{"compound": "stannite Cu2HgSiTe4", "method": "r2SCAN, quasi-harmonic to first order", "direction-averaged linear expansion coefficient αL(300 K) computed with the r2SCAN functional [10⁻⁶/K]": 10.7, "r2SCAN average linear TEC in the range 300–1000 K [10⁻⁶/K]": 11.2, "mode-averaged Grüneisen parameter at 300 K calculated with the r²SCAN functional": 1.21, "isochoric temperature derivative of pressure at 300 K from r2SCAN [MPa/K]": 1.70}
{"compound": "perovskite HoGaO3 (121)", "method": "r2SCAN+rVV10", "remark": "4f levels left out", "ionisation energy [eV]": 6.67}
{"compound": "zincblende magnesium selenide", "method": "HSE06", "calculated direct gap Eg^dir [eV]": 3.62, "calculated band-gap energy (incl. SOC) [eV]": 3.49, "lab value": "band gap = 4.0 eV (zincblende), band gap = 4.05 eV (zinc blende, 300 K)"}
{"compound": "CuMg2InSe4", "space_group": "Cm", "method": "HSE06", "E_f [eV atom⁻¹]": -0.98}